Simulation summary

Formula	Symmetry	System	Method	Remark	Result
Ba2LaTaO6	P21/c, No. 14	conduction-band electrons	HSE06+SOC	-	900 K Seebeck coefficient when doped to 1e+18 carriers per cubic centimeter -731 μV/K; 900 K Seebeck coefficient when doped to 1e+19 carriers per cubic centimeter -533 μV/K; 900 K Seebeck coefficient when doped to 1e+20 carriers per cubic centimeter -337 μV/K; 900 K Seebeck coefficient when doped to 1e+21 carriers per cubic centimeter -160 μV/K
L12 HoAl3	-	conduction-band electrons	r2SCAN+SOC	The undoped crystal's own electrons and holes change the coefficient by 10 μV/K or more up to 10²¹ per cm³ at 300 K, up to 10²¹ at 600 K and up to 10²¹ at 900 K, and the second set's often at heavier doping and lower temperature too. Those values hang on the overlap, and on giving electrons and holes the same relaxation time. r2SCAN can close a real gap. In the DFT code and without spin-orbit coupling, HSE06 gives these bands no gap	900 K Seebeck coefficient when doped to 1e+18 carriers per cubic centimeter -1 μV/K; 900 K Seebeck coefficient when doped to 1e+19 carriers per cubic centimeter -1 μV/K; 900 K Seebeck coefficient when doped to 1e+20 carriers per cubic centimeter -1 μV/K; 900 K Seebeck coefficient when doped to 1e+21 carriers per cubic centimeter -1 μV/K
costibite (CoSbS)	-	hole carriers	r2SCAN+SOC	The undoped crystal's own electrons and holes change the coefficient by 10 μV/K or more up to 10²⁰ per cm³ at 300 K, up to 10²⁰ at 600 K and up to 10²⁰ at 900 K, and the second set's often at heavier doping and lower temperature too. Those values, of which some even have their sign reversed, hang on the overlap, and on giving electrons and holes the same relaxation time. r2SCAN can close a real gap. HSE06 gives these bands a gap of 0.58 eV	900 K Seebeck coefficient when doped to 1e+18 carriers per cubic centimeter -8 μV/K; 900 K Seebeck coefficient when doped to 1e+19 carriers per cubic centimeter -4 μV/K; 900 K Seebeck coefficient when doped to 1e+20 carriers per cubic centimeter 28 μV/K; 900 K Seebeck coefficient when doped to 1e+21 carriers per cubic centimeter 78 μV/K
Cu2CdSnTe3Se	Cm, No. 8	hole carriers	HSE06+SOC	-	900 K Seebeck coefficient when doped to 1e+18 carriers per cubic centimeter -16 μV/K; 900 K Seebeck coefficient when doped to 1e+19 carriers per cubic centimeter 360 μV/K; 900 K Seebeck coefficient when doped to 1e+20 carriers per cubic centimeter 227 μV/K; 900 K Seebeck coefficient when doped to 1e+21 carriers per cubic centimeter 96 μV/K
TbAsO4	I41/amd	holes	hybrid DFT (HSE06)	-	900 K Seebeck coefficient when doped to 1e+18 carriers per cubic centimeter 874 μV/K; 900 K Seebeck coefficient when doped to 1e+19 carriers per cubic centimeter 676 μV/K; 900 K Seebeck coefficient when doped to 1e+20 carriers per cubic centimeter 478 μV/K; 900 K Seebeck coefficient when doped to 1e+21 carriers per cubic centimeter 280 μV/K
La3InO6	Cmc21	holes	r2SCAN+SOC	-	900 K Seebeck coefficient when doped to 1e+18 carriers per cubic centimeter 827 μV/K; 900 K Seebeck coefficient when doped to 1e+19 carriers per cubic centimeter 628 μV/K; 900 K Seebeck coefficient when doped to 1e+20 carriers per cubic centimeter 430 μV/K; 900 K Seebeck coefficient when doped to 1e+21 carriers per cubic centimeter 234 μV/K
ordered ZnTe0.8S0.2	Imm2, No. 44	hole carriers	r2SCAN+SOC	-	900 K Seebeck coefficient when doped to 1e+18 carriers per cubic centimeter 578 μV/K; 900 K Seebeck coefficient when doped to 1e+19 carriers per cubic centimeter 380 μV/K; 900 K Seebeck coefficient when doped to 1e+20 carriers per cubic centimeter 192 μV/K; 900 K Seebeck coefficient when doped to 1e+21 carriers per cubic centimeter 80 μV/K
ScAl2F9	P-3m1, No. 164	conduction-band electrons	r2SCAN+SOC	The electrons are so heavy that they may hop rather than move in bands, which the calculation assumes	900 K Seebeck coefficient when doped to 1e+18 carriers per cubic centimeter -909 μV/K; 900 K Seebeck coefficient when doped to 1e+19 carriers per cubic centimeter -710 μV/K; 900 K Seebeck coefficient when doped to 1e+20 carriers per cubic centimeter -512 μV/K; 900 K Seebeck coefficient when doped to 1e+21 carriers per cubic centimeter -312 μV/K
BiMg2InO6	R3, No. 146	conduction-band electrons	r2SCAN+SOC	-	900 K Seebeck coefficient when doped to 1e+18 carriers per cubic centimeter -509 μV/K; 900 K Seebeck coefficient when doped to 1e+19 carriers per cubic centimeter -313 μV/K; 900 K Seebeck coefficient when doped to 1e+20 carriers per cubic centimeter -139 μV/K
SrTa4O11	P6322, No. 182	hole carriers	r2SCAN+SOC	-	900 K Seebeck coefficient when doped to 1e+18 carriers per cubic centimeter 811 μV/K; 900 K Seebeck coefficient when doped to 1e+19 carriers per cubic centimeter 613 μV/K; 900 K Seebeck coefficient when doped to 1e+20 carriers per cubic centimeter 416 μV/K; 900 K Seebeck coefficient when doped to 1e+21 carriers per cubic centimeter 226 μV/K
ordered Zr0.5Ti0.5O2	I41/a, No. 88	conduction-band electrons	HSE06+SOC	-	900 K Seebeck coefficient when doped to 1e+18 carriers per cubic centimeter -836 μV/K; 900 K Seebeck coefficient when doped to 1e+19 carriers per cubic centimeter -637 μV/K; 900 K Seebeck coefficient when doped to 1e+20 carriers per cubic centimeter -439 μV/K; 900 K Seebeck coefficient when doped to 1e+21 carriers per cubic centimeter -242 μV/K
AgAsSe2	R-3m, No. 166	conduction-band electrons	r2SCAN+SOC	The undoped crystal's own electrons and holes change the coefficient by 10 μV/K or more up to 10¹⁹ per cm³ at 300 K, up to 10²⁰ at 600 K and up to 10²⁰ at 900 K, and the second set's often at heavier doping and lower temperature too. Those values hang on the gap, and on giving electrons and holes the same relaxation time. r2SCAN usually makes a gap too narrow. HSE06 gives these bands a gap of 0.36 eV	900 K Seebeck coefficient when doped to 1e+18 carriers per cubic centimeter -22 μV/K; 900 K Seebeck coefficient when doped to 1e+19 carriers per cubic centimeter -31 μV/K; 900 K Seebeck coefficient when doped to 1e+20 carriers per cubic centimeter -104 μV/K; 900 K Seebeck coefficient when doped to 1e+21 carriers per cubic centimeter -107 μV/K
KZn2(BO3)Br2	R32, No. 155	conduction-band electrons	r2SCAN+SOC	-	900 K Seebeck coefficient when doped to 1e+18 carriers per cubic centimeter -533 μV/K; 900 K Seebeck coefficient when doped to 1e+19 carriers per cubic centimeter -336 μV/K; 900 K Seebeck coefficient when doped to 1e+20 carriers per cubic centimeter -154 μV/K
CaZnAs	C2/m	electrons	r2SCAN+SOC	The undoped crystal's own electrons and holes change the coefficient by 10 μV/K or more up to 10¹⁸ per cm³ at 600 K and up to 10¹⁹ at 900 K, and the second set's often at heavier doping and lower temperature too. Those values hang on the gap, and on giving electrons and holes the same relaxation time. r2SCAN usually makes a gap too narrow. HSE06 gives these bands a gap of 0.77 eV	900 K Seebeck coefficient when doped to 1e+18 carriers per cubic centimeter -116 μV/K; 900 K Seebeck coefficient when doped to 1e+19 carriers per cubic centimeter -409 μV/K; 900 K Seebeck coefficient when doped to 1e+20 carriers per cubic centimeter -285 μV/K; 900 K Seebeck coefficient when doped to 1e+21 carriers per cubic centimeter -158 μV/K
Ba3PdAl10O20	C2/m, No. 12	hole carriers	r2SCAN+SOC	-	900 K Seebeck coefficient when doped to 1e+18 carriers per cubic centimeter 726 μV/K; 900 K Seebeck coefficient when doped to 1e+19 carriers per cubic centimeter 528 μV/K; 900 K Seebeck coefficient when doped to 1e+20 carriers per cubic centimeter 328 μV/K; 900 K Seebeck coefficient when doped to 1e+21 carriers per cubic centimeter 114 μV/K
AgIn3P2Se2	P-4m2	holes	HSE06+SOC	-	900 K Seebeck coefficient when doped to 1e+18 carriers per cubic centimeter 630 μV/K; 900 K Seebeck coefficient when doped to 1e+19 carriers per cubic centimeter 508 μV/K; 900 K Seebeck coefficient when doped to 1e+20 carriers per cubic centimeter 315 μV/K; 900 K Seebeck coefficient when doped to 1e+21 carriers per cubic centimeter 142 μV/K
Bi4Ti3O12	Cc, No. 9	conduction-band electrons	r2SCAN+SOC	-	900 K Seebeck coefficient when doped to 1e+18 carriers per cubic centimeter -631 μV/K; 900 K Seebeck coefficient when doped to 1e+19 carriers per cubic centimeter -433 μV/K; 900 K Seebeck coefficient when doped to 1e+20 carriers per cubic centimeter -242 μV/K; 900 K Seebeck coefficient when doped to 1e+21 carriers per cubic centimeter -98 μV/K
Cs2TiCl6	Fm-3m	electrons	HSE06+SOC	-	900 K Seebeck coefficient when doped to 1e+18 carriers per cubic centimeter -829 μV/K; 900 K Seebeck coefficient when doped to 1e+19 carriers per cubic centimeter -630 μV/K; 900 K Seebeck coefficient when doped to 1e+20 carriers per cubic centimeter -432 μV/K; 900 K Seebeck coefficient when doped to 1e+21 carriers per cubic centimeter -233 μV/K
α-LaS2	P21/c	holes	r2SCAN+SOC	The undoped crystal's own electrons and holes change the coefficient by 10 μV/K or more up to 10¹⁸ per cm³ at 900 K, and the second set's often at heavier doping and lower temperature too. Those values hang on the gap, and on giving electrons and holes the same relaxation time. r2SCAN usually makes a gap too narrow. HSE06 gives these bands a gap of 1.33 eV	900 K Seebeck coefficient when doped to 1e+18 carriers per cubic centimeter 560 μV/K; 900 K Seebeck coefficient when doped to 1e+19 carriers per cubic centimeter 492 μV/K; 900 K Seebeck coefficient when doped to 1e+20 carriers per cubic centimeter 295 μV/K; 900 K Seebeck coefficient when doped to 1e+21 carriers per cubic centimeter 102 μV/K
GaSi3C3N	Pm, No. 6	conduction-band electrons	HSE06+SOC	-	900 K Seebeck coefficient when doped to 1e+18 carriers per cubic centimeter -593 μV/K; 900 K Seebeck coefficient when doped to 1e+19 carriers per cubic centimeter -396 μV/K; 900 K Seebeck coefficient when doped to 1e+20 carriers per cubic centimeter -210 μV/K; 900 K Seebeck coefficient when doped to 1e+21 carriers per cubic centimeter -97 μV/K
InGa2N3	Cmc21, No. 36	conduction-band electrons	r2SCAN+SOC	-	900 K Seebeck coefficient when doped to 1e+18 carriers per cubic centimeter -389 μV/K; 900 K Seebeck coefficient when doped to 1e+19 carriers per cubic centimeter -202 μV/K; 900 K Seebeck coefficient when doped to 1e+20 carriers per cubic centimeter -72 μV/K
Na2Mg(SO3)2·2H2O	P-1, No. 2	conduction-band electrons	r2SCAN+SOC	-	900 K Seebeck coefficient when doped to 1e+18 carriers per cubic centimeter -720 μV/K; 900 K Seebeck coefficient when doped to 1e+19 carriers per cubic centimeter -522 μV/K; 900 K Seebeck coefficient when doped to 1e+20 carriers per cubic centimeter -327 μV/K; 900 K Seebeck coefficient when doped to 1e+21 carriers per cubic centimeter -149 μV/K
β′-Mg9Si5	-	hole carriers	HSE06+SOC	-	900 K Seebeck coefficient when doped to 1e+18 carriers per cubic centimeter -29 μV/K; 900 K Seebeck coefficient when doped to 1e+19 carriers per cubic centimeter 26 μV/K; 900 K Seebeck coefficient when doped to 1e+20 carriers per cubic centimeter 193 μV/K; 900 K Seebeck coefficient when doped to 1e+21 carriers per cubic centimeter 104 μV/K
BiAlTeO6	P-31c, No. 163	conduction-band electrons	HSE06+SOC	-	900 K Seebeck coefficient when doped to 1e+18 carriers per cubic centimeter -603 μV/K; 900 K Seebeck coefficient when doped to 1e+19 carriers per cubic centimeter -407 μV/K; 900 K Seebeck coefficient when doped to 1e+20 carriers per cubic centimeter -230 μV/K; 900 K Seebeck coefficient when doped to 1e+21 carriers per cubic centimeter -103 μV/K